Relaxed structures from a DFT study of F on O's site next to a vacancy of Be in BeO (P63mc)

They can include metastable forms and reference structures, such as a clean host or a free molecule. Learned potentials proposed many of the starting structures, and made any amorphous part.

A periodic cell (Be149FO149, charge +1, net moment 2 μB), relaxed in HSE06:
299
Lattice="13.4213 0 0 -6.7107 11.6232 0 0 0 13.0724" pbc="T T T"
Be 5.37 1.548 0.003
Be 8.05 1.548 0.003
Be 0 1.568 0.004
Be 2.694 1.566 0.003
Be 10.726 1.566 0.003
Be -1.343 3.88 0.002
Be 1.342 3.88 0.002
Be 4.026 3.864 0.006
Be 6.71 3.854 0.006
Be 9.395 3.864 0.006
Be 5.379 6.133 0.043
Be 8.042 6.133 0.043
Be -2.682 6.197 0.007
Be 0 6.201 0.003
Be 2.681 6.197 0.007
Be -1.334 8.529 0.006
Be 1.333 8.529 0.006
Be -3.989 8.56 0.043
Be 3.988 8.56 0.043
Be -5.288 10.91 0.03
Be -2.67 10.859 0.003
Be 0 10.851 0.002
Be 2.669 10.859 0.003
Be 5.287 10.91 0.03
O 2.682 1.549 1.646
O 5.367 1.547 1.647
O 8.053 1.547 1.647
O 10.738 1.549 1.646
O 0 1.551 1.645
O -1.343 3.875 1.647
O 1.342 3.875 1.647
O 4.025 3.87 1.648
O 6.71 3.868 1.649
O 9.396 3.87 1.648
O -2.686 6.199 1.648
O 0 6.2 1.647
O 2.685 6.199 1.648
O -1.343 8.524 1.647
O 1.342 8.524 1.647
O -5.373 10.847 1.629
O -2.688 10.847 1.645
O 0 10.847 1.646
O 2.687 10.847 1.645
O 5.372 10.847 1.629
O 5.367 6.183 1.656
O 8.053 6.183 1.656
O -4.024 8.526 1.653
O 4.023 8.526 1.653
O 6.71 8.498 1.726
Be 1.34 0.784 2.185
Be 4.027 0.776 2.183
Be 6.71 0.773 2.182
Be 9.393 0.776 2.183
Be 12.08 0.784 2.185
Be 0 3.105 2.182
Be 2.682 3.1 2.184
Be 5.367 3.094 2.185
Be 8.053 3.094 2.185
Be 10.739 3.1 2.184
Be -1.341 5.424 2.183
Be 1.34 5.424 2.183
Be 4.019 5.415 2.19
Be 6.71 5.411 2.199
Be 9.401 5.415 2.19
Be -2.678 7.745 2.189
Be 0 7.747 2.183
Be 2.677 7.745 2.189
Be 5.366 7.735 2.175
Be 8.054 7.735 2.175
Be -4.023 10.072 2.191
Be -1.341 10.073 2.183
Be 1.34 10.073 2.183
Be 4.022 10.073 2.191
Be 6.71 10.062 2.16
O 1.341 0.773 3.822
O 4.025 0.774 3.825
O 6.71 0.774 3.826
O 9.395 0.774 3.825
O 12.079 0.773 3.822
O 0 3.099 3.825
O 2.683 3.098 3.826
O 5.367 3.097 3.827
O 8.053 3.097 3.827
O 10.738 3.098 3.826
O -1.342 5.424 3.826
O 1.341 5.424 3.826
O 4.024 5.421 3.829
O 6.71 5.42 3.833
O 9.397 5.421 3.829
O -2.683 7.748 3.828
O 0 7.749 3.826
O 2.682 7.748 3.828
O 5.363 7.742 3.829
O 8.057 7.742 3.829
O -4.029 10.074 3.824
O -1.343 10.073 3.825
O 1.342 10.073 3.825
O 4.028 10.074 3.825
O 6.71 10.073 3.815
Be 6.71 8.519 4.349
Be 2.685 1.55 4.359
Be 5.368 1.548 4.36
Be 8.052 1.548 4.36
Be 10.736 1.55 4.359
Be -0.001 1.551 4.358
Be -1.342 3.874 4.36
Be 1.341 3.874 4.36
Be 4.025 3.871 4.362
Be 6.71 3.868 4.363
Be 9.395 3.871 4.362
Be -2.683 6.197 4.362
Be 0 6.199 4.36
Be 2.682 6.197 4.362
Be 5.366 6.194 4.362
Be 8.055 6.194 4.362
Be -4.025 8.521 4.359
Be -1.341 8.524 4.361
Be 1.34 8.524 4.361
Be 4.024 8.521 4.359
Be -5.37 10.848 4.356
Be -2.683 10.849 4.359
Be 0 10.848 4.359
Be 2.682 10.849 4.359
Be 5.369 10.848 4.356
O 2.683 1.549 6.003
O 5.368 1.549 6.005
O 8.053 1.549 6.005
O 10.737 1.549 6.003
O 0 1.55 6.002
O -1.342 3.875 6.005
O 1.341 3.875 6.005
O 4.026 3.873 6.006
O 6.71 3.872 6.006
O 9.395 3.873 6.006
O -2.684 6.199 6.006
O 0 6.199 6.005
O 2.683 6.199 6.006
O 5.368 6.198 6.007
O 8.053 6.198 6.007
O -4.027 8.524 6.005
O -1.342 8.524 6.005
O 1.341 8.524 6.005
O 4.026 8.524 6.005
O 6.71 8.524 6.002
O -5.37 10.848 6.002
O -2.685 10.848 6.003
O 0 10.848 6.005
O 2.684 10.848 6.003
O 5.369 10.848 6.002
Be 1.342 0.778 6.531
Be 4.026 0.775 6.535
Be 6.71 0.774 6.536
Be 9.394 0.775 6.535
Be 12.079 0.778 6.531
Be 0 3.102 6.535
Be 2.683 3.1 6.536
Be 5.368 3.098 6.537
Be 8.053 3.098 6.537
Be 10.737 3.1 6.536
Be -1.342 5.424 6.537
Be 1.341 5.424 6.537
Be 4.024 5.422 6.535
Be 6.71 5.42 6.533
Be 9.397 5.422 6.535
Be -2.682 7.748 6.534
Be 0 7.749 6.536
Be 2.681 7.748 6.534
Be 5.367 7.748 6.529
Be 8.053 7.748 6.529
Be -4.025 10.074 6.53
Be -1.342 10.074 6.535
Be 1.341 10.074 6.535
Be 4.024 10.074 6.53
Be 6.71 10.074 6.527
O 1.342 0.778 8.181
O 4.026 0.776 8.183
O 6.71 0.775 8.184
O 9.395 0.776 8.183
O 12.079 0.778 8.181
O -0.001 3.101 8.183
O 2.684 3.101 8.183
O 5.368 3.099 8.184
O 8.052 3.099 8.184
O 10.736 3.101 8.183
O -1.343 5.426 8.184
O 1.342 5.426 8.184
O 4.026 5.425 8.183
O 6.71 5.423 8.182
O 9.394 5.425 8.183
O -2.685 7.75 8.183
O 0 7.75 8.184
O 2.684 7.75 8.183
O 5.37 7.751 8.186
O 8.05 7.751 8.186
O -4.026 10.075 8.18
O -1.343 10.074 8.184
O 1.342 10.074 8.184
O 4.025 10.075 8.18
O 6.71 10.075 8.187
Be 5.369 1.55 8.713
Be 8.051 1.55 8.713
Be -0.001 1.555 8.709
Be 2.687 1.554 8.71
Be 10.734 1.554 8.71
Be -1.343 3.877 8.713
Be 1.342 3.877 8.713
Be 4.026 3.874 8.712
Be 6.71 3.871 8.713
Be 9.394 3.874 8.712
Be -2.684 6.199 8.712
Be -0.001 6.2 8.714
Be 2.683 6.199 8.712
Be 5.368 6.193 8.702
Be 8.053 6.193 8.702
Be -4.021 8.526 8.7
Be -1.341 8.525 8.712
Be 1.34 8.525 8.712
Be 4.02 8.526 8.7
Be 6.71 8.523 8.688
Be 0 10.85 8.713
Be -5.36 10.857 8.695
Be -2.681 10.851 8.71
Be 2.68 10.851 8.71
Be 5.359 10.857 8.695
O 5.368 1.55 10.362
O 8.052 1.55 10.362
O -0.001 1.553 10.362
O 2.684 1.553 10.361
O 10.736 1.553 10.361
O -1.343 3.878 10.362
O 1.342 3.878 10.362
O 4.028 3.877 10.362
O 6.71 3.875 10.363
O 9.393 3.877 10.362
O -2.688 6.202 10.364
O 0 6.201 10.363
O 2.687 6.202 10.364
O 5.372 6.202 10.357
O 8.048 6.202 10.357
O -4.031 8.528 10.357
O -1.344 8.525 10.363
O 1.343 8.525 10.363
O 4.03 8.528 10.357
O 6.71 8.537 10.385
O -2.687 10.849 10.363
O 0 10.848 10.362
O 2.686 10.849 10.363
O -5.369 10.853 10.357
O 5.368 10.853 10.357
Be 5.37 7.749 10.835
Be 8.05 7.749 10.835
Be 6.71 10.095 10.778
Be 1.345 0.792 10.885
Be 4.028 0.779 10.891
Be 6.71 0.775 10.892
Be 9.392 0.779 10.891
Be 12.075 0.792 10.885
Be 0 3.108 10.892
Be 2.684 3.105 10.89
Be 5.368 3.098 10.892
Be 8.052 3.098 10.892
Be 10.736 3.105 10.89
Be -1.342 5.427 10.893
Be 1.341 5.427 10.893
Be 4.024 5.422 10.888
Be 6.71 5.417 10.89
Be 9.396 5.422 10.888
Be -2.681 7.749 10.888
Be 0 7.749 10.891
Be 2.68 7.749 10.888
Be -4.021 10.077 10.882
Be -1.34 10.074 10.891
Be 1.34 10.074 10.891
Be 4.02 10.077 10.882
O 1.347 0.786 12.539
O 4.025 0.776 12.54
O 6.71 0.774 12.541
O 9.395 0.776 12.54
O 12.073 0.786 12.539
O 0 3.105 12.54
O 2.685 3.105 12.54
O 5.367 3.096 12.542
O 8.053 3.096 12.542
O 10.736 3.105 12.539
O -1.344 5.429 12.541
O 1.343 5.429 12.541
O 4.028 5.422 12.541
O 6.71 5.414 12.546
O 9.393 5.422 12.541
O 5.232 7.658 12.506
O 8.188 7.659 12.506
O -2.69 7.754 12.541
O 0 7.751 12.54
O 2.689 7.754 12.541
O -4.041 10.078 12.54
O -1.345 10.075 12.541
O 1.344 10.075 12.541
O 4.04 10.078 12.54
F 6.71 10.223 12.48

A periodic cell (Be149FO149, net moment 1 μB), relaxed in HSE06:
299
Lattice="13.4213 0 0 -6.7107 11.6232 0 0 0 13.0724" pbc="T T T"
Be -0.002 1.549 -0.001
Be -4.028 8.523 -0.001
Be 4.026 8.525 -0.001
Be 6.709 8.524 0
Be -5.371 10.848 -0.001
Be 5.367 10.849 0.001
O 2.685 1.549 1.646
O 5.367 1.548 1.643
O 0.004 1.551 1.643
O 10.747 1.558 1.629
O -1.338 3.877 1.645
O 1.344 3.875 1.646
O 4.028 3.872 1.648
O 6.708 3.871 1.637
O 9.398 3.872 1.633
O -2.684 6.197 1.646
O 0.001 6.199 1.646
O 2.685 6.198 1.646
O 5.37 6.195 1.647
O 8.053 6.194 1.648
O -4.027 8.521 1.647
O -1.343 8.523 1.646
O 1.341 8.522 1.645
O 4.028 8.519 1.644
O 6.711 8.521 1.646
O -5.368 10.847 1.646
O -2.685 10.847 1.648
O -0.003 10.848 1.641
O 2.682 10.837 1.63
O 5.369 10.847 1.645
O 8.042 1.546 1.656
Be 6.709 0.77 2.069
Be 8.06 3.087 2.101
Be 1.337 0.774 2.178
Be 4.015 0.771 2.174
Be 9.419 0.764 2.223
Be 12.077 0.776 2.185
Be 0.001 3.098 2.178
Be 2.681 3.099 2.177
Be 5.366 3.101 2.168
Be 10.745 3.091 2.176
Be -1.339 5.422 2.179
Be 1.342 5.424 2.178
Be 4.025 5.425 2.177
Be 6.71 5.424 2.171
Be 9.399 5.422 2.172
Be -2.686 7.746 2.177
Be 0.002 7.748 2.178
Be 2.686 7.75 2.177
Be 5.367 7.749 2.178
Be 8.051 7.747 2.179
Be -4.032 10.07 2.178
Be -1.347 10.066 2.175
Be 1.354 10.074 2.172
Be 4.024 10.075 2.185
Be 6.707 10.073 2.179
F 6.57 0.707 3.764
O 9.505 0.724 3.771
O 1.345 0.772 3.824
O 4.015 0.775 3.826
O 12.108 0.775 3.823
O 0.007 3.101 3.824
O 2.684 3.098 3.825
O 5.371 3.085 3.826
O 10.747 3.104 3.822
O 8.058 3.288 3.769
O -1.339 5.425 3.826
O 1.344 5.425 3.825
O 4.027 5.421 3.826
O 6.71 5.413 3.826
O 9.397 5.42 3.825
O -2.686 7.745 3.825
O 0 7.75 3.825
O 2.684 7.747 3.823
O 5.372 7.74 3.825
O 8.053 7.742 3.826
O -4.027 10.069 3.825
O -1.345 10.066 3.826
O 1.331 10.082 3.817
O 4.036 10.053 3.823
O 6.714 10.068 3.824
Be 10.708 1.525 4.348
Be 2.689 10.903 4.349
Be -0.002 1.547 4.359
Be 2.666 1.549 4.362
Be 5.284 1.584 4.395
Be -1.333 3.868 4.359
Be 1.339 3.876 4.359
Be 4.01 3.88 4.362
Be 6.652 3.888 4.41
Be 9.469 3.883 4.401
Be -2.674 6.201 4.362
Be 0.002 6.199 4.359
Be 2.681 6.202 4.359
Be 5.36 6.205 4.364
Be 8.055 6.199 4.365
Be -4.029 8.52 4.359
Be -1.346 8.511 4.36
Be 1.349 8.525 4.356
Be 4.027 8.528 4.359
Be 6.709 8.523 4.358
Be -5.374 10.846 4.358
Be -2.694 10.84 4.363
Be 0.005 10.761 4.389
Be 5.363 10.851 4.351
O 2.682 1.55 6.005
O 5.36 1.55 5.994
O 0.003 1.551 6.006
O 10.74 1.555 6.004
O -1.339 3.876 6.005
O 1.343 3.876 6.004
O 4.025 3.874 6.004
O 6.698 3.881 6.014
O 9.403 3.88 6.012
O -2.683 6.201 6.004
O 0.001 6.201 6.004
O 2.684 6.2 6.003
O 5.367 6.2 6.005
O 8.052 6.198 6.006
O -4.028 8.523 6.004
O -1.343 8.525 6.003
O 1.341 8.528 6.001
O 4.025 8.523 6.005
O 6.71 8.523 6.004
O -5.37 10.848 6.004
O -2.688 10.848 6.004
O 5.368 10.849 6.001
O -0.004 10.854 5.99
O 2.681 10.852 6.002
O 8.037 1.573 6.128
Be 1.336 0.774 6.538
Be 4.021 0.771 6.544
Be 6.747 0.804 6.533
Be 9.357 0.806 6.502
Be 12.068 0.778 6.531
Be -0.001 3.098 6.537
Be 2.68 3.099 6.539
Be 8.054 3.068 6.544
Be 10.739 3.088 6.541
Be -1.341 5.422 6.538
Be 1.342 5.426 6.537
Be 4.024 5.427 6.539
Be 6.709 5.428 6.547
Be 9.396 5.423 6.545
Be -2.685 7.749 6.539
Be 8.05 7.75 6.538
Be 0.002 7.752 6.536
Be 2.684 7.754 6.535
Be 5.365 7.754 6.538
Be -4.032 10.072 6.538
Be -1.343 10.077 6.54
Be 1.353 10.087 6.533
Be 4.017 10.085 6.529
Be 6.704 10.076 6.534
Be 5.367 3.099 6.551
O 1.341 0.775 8.183
O 4.022 0.775 8.184
O 6.693 0.768 8.201
O 9.403 0.772 8.198
O 12.081 0.775 8.182
O 0.001 3.101 8.183
O 2.683 3.1 8.183
O 5.366 3.099 8.188
O 8.051 3.123 8.21
O 10.738 3.102 8.187
O -1.342 5.426 8.183
O 1.342 5.425 8.182
O 4.025 5.425 8.183
O 6.707 5.43 8.188
O 9.396 5.431 8.187
O -2.685 7.75 8.183
O -0.001 7.75 8.181
O 2.682 7.75 8.181
O 5.367 7.75 8.183
O 8.052 7.75 8.183
O -4.028 10.073 8.183
O -1.345 10.073 8.182
O 1.338 10.076 8.18
O 4.026 10.073 8.181
O 6.71 10.073 8.182
Be -0.004 1.549 8.713
Be 2.68 1.55 8.716
Be 5.368 1.546 8.72
Be 10.733 1.546 8.712
Be 8.054 1.552 8.692
Be -1.344 3.874 8.714
Be 1.34 3.875 8.715
Be 4.024 3.875 8.716
Be 6.713 3.878 8.722
Be 9.394 3.877 8.72
Be -2.683 6.201 8.716
Be 0 6.201 8.714
Be 2.682 6.202 8.714
Be 5.366 6.203 8.717
Be 8.053 6.201 8.717
Be -4.028 8.524 8.715
Be -1.342 8.524 8.714
Be 1.342 8.529 8.711
Be 4.025 8.529 8.712
Be 6.708 8.526 8.714
Be -5.372 10.848 8.714
Be -2.686 10.848 8.715
Be -0.002 10.852 8.716
Be 2.685 10.857 8.71
Be 5.365 10.851 8.711
O 0.001 1.551 10.361
O 2.683 1.55 10.362
O 5.364 1.551 10.368
O 8.05 1.551 10.362
O 10.739 1.551 10.364
O -1.34 3.877 10.361
O 1.342 3.875 10.361
O 4.024 3.876 10.362
O 6.706 3.878 10.369
O 9.397 3.878 10.368
O -2.683 6.201 10.362
O 0 6.2 10.361
O 2.683 6.2 10.361
O 5.366 6.2 10.363
O 8.052 6.2 10.363
O -4.027 8.524 10.362
O -1.343 8.524 10.361
O 1.341 8.523 10.359
O 4.026 8.523 10.36
O 6.71 8.524 10.361
O -5.369 10.848 10.361
O -2.686 10.848 10.361
O -0.002 10.846 10.365
O 2.683 10.846 10.362
O 5.368 10.848 10.359
Be 1.339 0.775 10.892
Be 4.023 0.774 10.892
Be 6.713 0.776 10.885
Be 9.395 0.775 10.885
Be 12.078 0.775 10.891
Be -0.001 3.099 10.892
Be 2.682 3.1 10.892
Be 5.365 3.101 10.891
Be 8.053 3.097 10.885
Be 10.74 3.099 10.89
Be -1.341 5.424 10.892
Be 1.342 5.425 10.892
Be 4.025 5.426 10.892
Be 6.709 5.427 10.892
Be 9.396 5.426 10.892
Be -2.685 7.749 10.892
Be 0.001 7.749 10.891
Be 8.051 7.75 10.893
Be 2.684 7.75 10.891
Be 5.367 7.751 10.892
Be -4.029 10.073 10.892
Be -1.343 10.072 10.891
Be 1.344 10.073 10.889
Be 4.026 10.075 10.891
Be 6.708 10.074 10.892
O 1.342 0.774 12.539
O 4.024 0.773 12.541
O 6.709 0.774 12.543
O 9.395 0.775 12.537
O 12.082 0.773 12.536
O 0.001 3.1 12.539
O 2.684 3.099 12.54
O 5.365 3.1 12.54
O 8.053 3.098 12.541
O 10.74 3.102 12.535
O -1.341 5.425 12.54
O 1.342 5.424 12.54
O 4.026 5.424 12.541
O 6.71 5.425 12.54
O 9.395 5.427 12.539
O -2.685 7.749 12.541
O -0.001 7.748 12.539
O 2.684 7.748 12.539
O 5.368 7.748 12.54
O 8.052 7.748 12.541
O -4.027 10.072 12.541
O -1.345 10.071 12.54
O 1.34 10.07 12.536
O 4.028 10.072 12.536
O 6.711 10.072 12.54
Be 2.68 1.549 13.07
Be 8.062 1.545 13.059
Be 10.741 1.549 13.07
Be 5.361 1.551 13.055
Be -1.34 3.874 13.071
Be 1.34 3.875 13.071
Be 4.023 3.876 13.07
Be 6.708 3.876 13.057
Be 9.403 3.876 13.057
Be -2.682 6.199 13.07
Be 0 6.199 13.071
Be 2.683 6.2 13.071
Be 5.367 6.201 13.07
Be 8.053 6.2 13.07
Be -1.343 8.521 13.07
Be 1.343 8.523 13.07
Be -2.687 10.846 13.07
Be 0.001 10.839 13.055
Be 2.687 10.847 13.07

A periodic cell (Be149FO149, charge -1), relaxed in HSE06:
299
Lattice="13.4213 0 0 -6.7107 11.6232 0 0 0 13.0724" pbc="T T T"
Be -0.003 1.549 0.002
Be 2.682 1.55 0
Be 8.064 1.557 0.01
Be 10.737 1.552 0.003
Be -1.345 3.873 0.002
Be 1.34 3.874 0
Be 4.026 3.875 0
Be 6.714 3.875 0.002
Be 9.396 3.874 0.003
Be -2.686 6.197 0.002
Be -0.002 6.198 0
Be 2.684 6.199 0
Be 5.37 6.199 0.001
Be 8.053 6.197 0.004
Be -4.028 8.522 0.001
Be -1.343 8.522 0
Be 1.343 8.524 0
Be 4.027 8.526 0.001
Be 6.71 8.524 0.001
Be -5.371 10.848 0.001
Be -2.686 10.848 0
Be 2.686 10.851 0.002
Be 5.366 10.85 0.004
O 5.369 1.548 1.643
O 0.005 1.551 1.643
O 2.686 1.55 1.646
O 10.748 1.557 1.628
O -1.336 3.878 1.643
O 1.343 3.875 1.645
O 4.023 3.874 1.645
O 6.695 3.882 1.628
O 9.407 3.881 1.628
O -2.681 6.203 1.643
O 0.001 6.2 1.645
O 2.683 6.198 1.644
O 5.364 6.202 1.642
O 8.052 6.2 1.646
O -4.026 8.525 1.646
O -1.341 8.525 1.646
O 1.34 8.521 1.645
O 4.026 8.519 1.642
O 6.71 8.524 1.645
O -5.368 10.849 1.646
O -2.684 10.849 1.649
O 2.682 10.831 1.628
O 5.368 10.848 1.646
O -0.001 10.85 1.643
O 8.047 1.547 1.654
Be 6.725 0.783 2.079
Be 1.338 0.776 2.18
Be 4.023 0.776 2.177
Be 9.407 0.773 2.236
Be 12.071 0.78 2.19
Be -0.004 3.099 2.18
Be 2.684 3.102 2.179
Be 5.377 3.11 2.175
Be 8.057 3.111 2.236
Be 10.729 3.095 2.183
Be -1.345 5.421 2.18
Be 1.341 5.424 2.178
Be 4.028 5.426 2.178
Be 6.71 5.419 2.188
Be 9.395 5.415 2.19
Be -2.685 7.745 2.18
Be 0.001 7.748 2.179
Be 2.686 7.749 2.178
Be 5.366 7.748 2.181
Be 8.051 7.744 2.181
Be -4.029 10.072 2.18
Be -1.343 10.07 2.177
Be 1.355 10.076 2.175
Be 4.021 10.076 2.188
Be 6.706 10.075 2.181
F 6.569 0.694 3.767
O 9.525 0.689 3.771
O 1.349 0.775 3.825
O 4.02 0.778 3.828
O 12.114 0.774 3.824
O 0.003 3.102 3.824
O 2.684 3.101 3.826
O 5.364 3.091 3.819
O 10.74 3.101 3.817
O 8.043 3.256 3.771
O -1.339 5.426 3.824
O 1.342 5.424 3.824
O 4.022 5.425 3.824
O 6.69 5.455 3.825
O 9.411 5.455 3.824
O 0 7.748 3.826
O 2.682 7.745 3.824
O 5.367 7.748 3.825
O -2.681 7.755 3.825
O 8.054 7.756 3.824
O 4.043 10.04 3.825
O -4.024 10.075 3.826
O -1.343 10.067 3.828
O 1.332 10.075 3.819
O 6.717 10.071 3.824
Be 10.689 1.531 4.343
Be 9.354 3.843 4.343
Be 6.757 3.865 4.35
Be 8.054 6.191 4.35
Be 2.699 10.894 4.35
Be 5.362 10.854 4.35
Be -0.004 1.549 4.357
Be 2.673 1.552 4.359
Be 5.303 1.599 4.389
Be -1.359 3.865 4.353
Be 1.337 3.875 4.357
Be 4.029 3.881 4.356
Be -2.687 6.196 4.357
Be -0.003 6.195 4.357
Be 2.683 6.199 4.357
Be 5.37 6.203 4.359
Be -4.028 8.521 4.357
Be -1.346 8.513 4.359
Be 1.349 8.523 4.356
Be 4.031 8.524 4.359
Be 6.709 8.523 4.355
Be -5.372 10.849 4.357
Be -2.689 10.846 4.362
Be 0.009 10.768 4.389
O 2.684 1.55 6.005
O 5.363 1.548 5.994
O 0.003 1.551 6.006
O 10.739 1.55 6.006
O -1.341 3.875 6.003
O 1.342 3.875 6.004
O 4.025 3.874 6.003
O 6.703 3.88 6.008
O 9.396 3.876 6.006
O -2.682 6.202 6.006
O 0 6.199 6.004
O 2.682 6.198 6.004
O 5.364 6.201 6.008
O 8.052 6.2 6.003
O -4.027 8.524 6.004
O -1.343 8.524 6.005
O 1.341 8.523 6.003
O 4.026 8.519 6.008
O 6.71 8.523 6.004
O -5.369 10.848 6.004
O -2.686 10.848 6.005
O -0.005 10.846 5.994
O 2.685 10.839 6.008
O 5.369 10.847 6.003
O 8.041 1.543 6.169
Be 1.337 0.776 6.536
Be 4.028 0.775 6.54
Be 6.752 0.799 6.541
Be 9.356 0.798 6.506
Be 12.064 0.78 6.527
Be -0.007 3.099 6.532
Be 2.685 3.101 6.535
Be 5.384 3.105 6.534
Be 8.053 3.055 6.506
Be 10.721 3.091 6.524
Be -1.346 5.419 6.532
Be 1.341 5.424 6.534
Be 4.028 5.425 6.534
Be 6.713 5.414 6.53
Be 9.391 5.409 6.527
Be -2.686 7.744 6.536
Be 0.001 7.749 6.535
Be 5.367 7.748 6.536
Be 8.05 7.743 6.532
Be 2.685 7.751 6.534
Be -4.03 10.072 6.536
Be -1.342 10.075 6.54
Be 1.354 10.085 6.534
Be 4.019 10.08 6.53
Be 6.704 10.075 6.532
O 1.342 0.774 8.184
O 4.021 0.774 8.184
O 6.685 0.76 8.213
O 9.412 0.763 8.211
O 12.084 0.774 8.183
O 0 3.1 8.182
O 2.683 3.099 8.183
O 5.366 3.097 8.184
O 8.051 3.121 8.211
O 10.737 3.1 8.185
O -1.342 5.425 8.182
O 1.341 5.424 8.182
O 4.025 5.424 8.183
O 6.708 5.429 8.185
O 9.396 5.429 8.183
O -2.685 7.75 8.184
O -0.001 7.748 8.183
O 2.683 7.748 8.183
O 5.368 7.749 8.184
O 8.052 7.75 8.182
O -4.028 10.073 8.183
O -1.346 10.069 8.184
O 1.339 10.073 8.184
O 4.029 10.069 8.185
O 6.711 10.073 8.182
Be -0.004 1.549 8.711
Be 2.682 1.55 8.714
Be 5.369 1.547 8.721
Be 10.733 1.546 8.712
Be 8.056 1.552 8.679
Be -1.349 3.871 8.71
Be 1.339 3.874 8.713
Be 4.029 3.873 8.712
Be 6.718 3.874 8.714
Be 9.389 3.873 8.712
Be -2.687 6.196 8.711
Be -0.002 6.198 8.713
Be 2.684 6.199 8.713
Be 5.37 6.199 8.712
Be 8.053 6.196 8.71
Be -4.028 8.522 8.713
Be -1.344 8.522 8.714
Be 1.342 8.527 8.712
Be 4.027 8.526 8.712
Be 6.71 8.524 8.713
Be -5.371 10.848 8.713
Be -2.685 10.848 8.714
Be -0.003 10.851 8.721
Be 2.688 10.855 8.714
Be 5.366 10.85 8.71
O 2.683 1.55 10.362
O 8.051 1.549 10.361
O 0.001 1.55 10.36
O 5.363 1.551 10.37
O 10.741 1.551 10.366
O -1.34 3.876 10.359
O 1.342 3.875 10.36
O 4.023 3.875 10.36
O 6.705 3.877 10.367
O 9.398 3.878 10.366
O -2.684 6.201 10.36
O 0 6.199 10.36
O 2.683 6.199 10.361
O 5.366 6.2 10.361
O 8.052 6.201 10.36
O -4.027 8.524 10.361
O -1.343 8.523 10.362
O 1.341 8.521 10.36
O 4.026 8.522 10.361
O 6.71 8.524 10.361
O -5.369 10.848 10.361
O -2.686 10.848 10.362
O -0.002 10.843 10.37
O 2.684 10.843 10.367
O 5.369 10.848 10.36
Be 1.34 0.776 10.893
Be 4.025 0.776 10.894
Be 6.716 0.779 10.888
Be 9.392 0.778 10.888
Be 12.077 0.776 10.893
Be -0.002 3.1 10.892
Be 2.683 3.1 10.892
Be 5.368 3.102 10.893
Be 8.054 3.096 10.888
Be 10.736 3.1 10.893
Be -1.344 5.423 10.892
Be 1.341 5.424 10.892
Be 4.026 5.425 10.892
Be 6.71 5.424 10.893
Be 9.394 5.422 10.893
Be -2.685 7.747 10.893
Be 0 7.748 10.892
Be 2.684 7.749 10.892
Be 5.368 7.749 10.893
Be 8.051 7.747 10.893
Be -4.028 10.073 10.893
Be -1.342 10.073 10.894
Be 1.344 10.073 10.893
Be 4.026 10.074 10.893
Be 6.708 10.074 10.893
O 1.343 0.774 12.539
O 4.024 0.774 12.541
O 6.71 0.775 12.543
O 9.395 0.775 12.536
O 12.083 0.773 12.537
O 0.001 3.1 12.538
O 2.683 3.099 12.539
O 5.364 3.1 12.537
O 8.053 3.1 12.536
O 10.741 3.102 12.533
O -1.342 5.425 12.538
O 1.341 5.424 12.539
O 4.025 5.424 12.538
O 6.71 5.428 12.536
O 9.395 5.429 12.537
O -0.001 7.748 12.539
O 2.683 7.748 12.538
O 5.369 7.749 12.538
O -2.685 7.75 12.539
O 8.053 7.75 12.54
O -4.027 10.074 12.541
O -1.345 10.072 12.541
O 1.34 10.07 12.537
O 4.029 10.072 12.536
O 6.711 10.073 12.54
Be 5.367 1.554 13.061
Be 0.002 10.845 13.061
